r2SCAN+rVV10 run on H/Ge(110) (H-capped everywhere but the reacting site), band of the bend of GeH bonded to three Ge (4 modes per cell) beside the reacting site before the step Si2H6(g) → Si2H5* + H* (at two bonded surface atoms (bare Ge and bare Ge)), 1.4 nm² cell finished: ω_harm (lowest mode of the band) = 569 1/cm, ω_harm (highest mode of the band) = 580 1/cm
harmonic transition-state theory on optB88-vdW//rev-vdW-DF2 run on reaction MoCp2Cl2* + Al(CH3)2* → MoCp2Cl* + Al(CH3)2Cl* on Mo(110) (remark: the same calculation in rev-vdW-DF2 missed its lab check on barriers; an adsorbate's ring lies on the surface, and has nearly left its metal; only an estimate, as no saddle converged) finished: log10 of the reverse rate constant in s⁻¹ at 300 °C, per site at unit coverages = -20.2
DD-r2SCAN run on zinc-blende SiGe, B replacing Si complexed with a Si vacancy, an ordered alloy, net spin 1 μB at charge 0 and 2 μB at charge -1 (remark: the spin is unsure; such barriers missed their lab check, and real ones can be far lower) finished: Eb (Marcus), electron capture, q = 0 = 1.05 eV, ΔEb for h⁺ capture (Marcus), initial charge state -1 = 0.16 eV
LC-ωPBE-D3(BJ)/SMD//B3LYP-D4 run on Si-C bond cleavage of the Si(OH)3-CH2F cluster by molecular HF in aqueous solution (pristine or plasma-exposed low-k film model), 3 further explicit waters, etchant at 1 mol/L, associative path (remark: this method missed its lab check) finished: free energy of the pre-reaction complex with respect to the isolated reactants at 25 °C = 16.9 kJ/mol, free energy of TS1 (Si–F formation with H transfer) relative to the isolated reactants at 25 °C = 59.3 kJ/mol, free energy ΔG of the reaction intermediate referenced to infinitely separated reactants (adduct, 25 °C) = 32.4 kJ/mol, G(TS2) − ΣG(isolated reactants) for Si–C bond breaking with H transfer at 25 °C = 156.9 kJ/mol, relative Gibbs energy of the post-reaction complex (25 °C, separated reactants as zero) = -102.4 kJ/mol
PBEsol on HSE06 geometries run on Si3N4 on polar Al0.25Ga0.75N surfaces, N dangling bond (backed by two Si and one Ga) (charge 0; spin moment 1 μB; 1.1 Å into the amorphous Si3N4 from the interface at the metal face (0001) of Al0.25Ga0.75N; nearest its centre are N at 0.0 Å, Si at 1.8 Å and Si at 1.8 Å) in a stack (remark: atoms' shifts narrowly missed their lab check; one small model of the interface) finished: initial-state N 1s binding energy shift due to the defect, for a single atom 2.8 Å from the defect centre = -0.05 eV, defect-induced initial-state N 1s binding-energy shift averaged over 2 atoms 2.9 Å from the defect center (lower-valued of 2 site types at that distance) = -0.07 eV, defect-induced chemical shift of the nitrogen 1s binding energy (initial state, one atom, higher-valued of 2 environments at 2.9 Å from the defect centre) = -0.01 eV, initial-state N 1s binding energy shift due to the defect, for a single atom 3.0 Å from the defect centre = -0.03 eV, initial-state Si 2p binding energy shift due to the defect, for a single atom 3.0 Å from the defect centre = 0.01 eV, initial-state N 1s binding energy shift due to the defect, for a single atom 3.1 Å from the defect centre = -0.05 eV
harmonic transition-state theory on optB88-vdW//rev-vdW-DF2 run on reaction Al(EtCp)(CH3)* → Al(CH3)* + (EtCp)* on Al-terminated NiAl(100) (remark: the same calculation in rev-vdW-DF2 missed its lab check on barriers) finished: log10 of the reverse rate constant in s⁻¹ at 300 °C, per site at unit coverages = -1.0
DFT-LDA run on NaCl-type CaO with 8 Be substituted for Ca per 16 formula units, one quasi-random cell, stress-free, space group P1, pseudocubic axes a ≤ b ≤ c (remark: not checked against measurements; the rock-salt cell is probably only metastable; the rock-salt cell is partly reconstructed) finished: cell parameter a = 4.394 angstrom, lattice constant b = 4.449 angstrom, c lattice parameter = 4.651 angstrom, formula unit volume Vfu = 22.70 Å^3, maximum lattice angle deviation from 90° = 2.7 °
r2SCAN+rVV10 run on short-circuited Al(111)/wurtzite Al0.67Sc0.33N(0001)/Al(111) capacitor, 8 cation planes thick, ordered alloy with zigzag chains of the rarer cation, fcc Al strained to fit the film, abrupt single-domain model, polarized from bottom to top, with one N vacancy in the layer of cation plane 2 from the bottom, one per 55 Å², neutral cell, planes counted from the interface that the polarization points away from (remark: not checked against measurements; an electrode reconstructed) finished: mean cation Bader charge q_Bader in cation plane 7 = 2.23 e, mean cation Bader charge q_Bader in cation plane 8 = 2.05 e
r2SCAN meta-GGA run on Si, substitutional In complexed with interstitial Ni, charge -1 (remark: such values missed their lab check; one k-point can split like atoms by about 0.3 eV; the frozen core may make Si's shifts 10 to 20% too large) finished: Si 2p ΔBE (initial state, defective minus perfect crystal, 3-atom average at 2.5 Å from the defect center) = -0.75 eV, Si 2p ΔBE (initial state, defective minus perfect crystal, 3-atom average at 2.8 Å from the defect center) = -0.27 eV, Si 2p ΔBE (initial state, defective minus perfect crystal, 3-atom average at 3.2 Å from the defect center) = -0.18 eV, initial-state Si 2p core-level shift ΔEB with respect to the perfect crystal for the atom at 4.1 Å from the defect centre = -0.69 eV, Si 2p ΔBE (initial state, defective minus perfect crystal, 4-atom average at 4.2 Å from the defect center) = -0.33 eV, Si 2p ΔBE (initial state, defective minus perfect crystal, 3-atom average at 5.2 Å from the defect center) = -0.20 eV
r2SCAN+rVV10 run on perovskite CaTiO3 with 2 K on the Ca site and 2 Nb on the Ti site in 8 formula units, one quasi-random cell, stress-free (remark: not checked against measurements; the perovskite cell's tilts and polarity may come from its cation order) finished: total energy minus the combined energy of 0.75 CaTiO3 and 0.25 KNbO3, each in the perovskite structure = 112.2 meV per formula unit
HSE06 hybrid DFT run on an As vacancy near the interface of pseudomorphic Al0.25Ga0.75As on GaAs(001), 7.8 Å into the Al0.25Ga0.75As from interface 2, at a site bonded to 1 Al + 3 Ga (remark: one site in one model; not converged with the cell's size; this method missed its lab check; includes rebonding) finished: mass-weighted structural difference between the equilibrium geometries in charge states -1 and -3 = 13.0 amu^½ Å
PBEsol on r2SCAN+rVV10 geometries run on SrHfO3 perovskite, 2 K_Sr + 1 V_O per 8 f.u., lowest arrangement found, stress-free, space group Pm, pseudocubic axes a ≤ b ≤ c (remark: not checked against measurements) finished: average hafnium Born charge along a = 5.65 e, site-averaged b-axis Born effective charge of hafnium = 5.72 e, average c-axis Born charge of hafnium = 5.29 e, average oxygen Born charge along a = -2.70 e, site-averaged b-axis Born effective charge of oxygen = -2.75 e, average c-axis Born charge of oxygen = -2.60 e
HSE06 on r2SCAN geometries run on tantalum-doped rutile GeO2 (P42/mnm), 6.25% Ge-site substitution, 2.2×10²¹ cm⁻³, periodic array of neutral dopants, at the undoped r2SCAN lattice, no spin-orbit coupling (remark: not checked against measurements; one dopant per cell can't show mixed charge states) finished: free carriers per dopant in the host bands = 0.00
r2SCAN with HSE06 band edges run on Si2CN4 (Aea2), interstitial W (remark: a lower state may be missing; the carriers may be the host's own; a charge may not be stable; a further charge may be stable) finished: highest stable charge state = 3 e, lowest charge state that is stable = -3 e
PBEsol ΔSCF on HSE06 geometries run on amorphous Al2O3 on β-Ga2O3(-201), Al atom (bonded to 4 O at 1.75 to 1.83 Å; 2.4 Å from the defect's centre; 2.3 Å into the amorphous Al2O3 from the interface) at an O vacancy with added 2 H (charge +2; 0.6 Å into the amorphous Al2O3 from the interface) in a stack (remark: atoms' shifts narrowly missed their lab check; one small model of the interface; the glass has partly ordered; atoms move off their sites; the frozen core made Al's shifts 12% off in test molecules) finished: Al 2p BE shift (reference: mean peak position inside the amorphous Al2O3, defect absent) = 1.23 eV, initial-state contribution to the Al 2p core-level shift relative to the mean line position inside defect-free amorphous Al2O3 = 1.33 eV, final-state term in ΔEB(Al 2p), taking the interior mean of the defect-free amorphous Al2O3 as zero = -0.10 eV
r2SCAN meta-GGA run on TaP (I41md), free-standing 0.57 nm thick (001) film, 4 atomic layers, unlike faces with the top one Ta-terminated, with 9 Cl atoms/nm² adsorbed in an ordered layer on the top face, 300 K, current along the less conductive in-plane <100> axis (remark: not checked against measurements) finished: ballistic-limit G/W (chemical potential shift Δμ = -0.2 eV) = 3.76 G₀/nm, ballistic-limit G/W (chemical potential shift Δμ = -0.1 eV) = 3.12 G₀/nm, ballistic-limit G/W (chemical potential shift Δμ = +0.1 eV) = 2.59 G₀/nm, ballistic-limit G/W (chemical potential shift Δμ = +0.2 eV) = 2.45 G₀/nm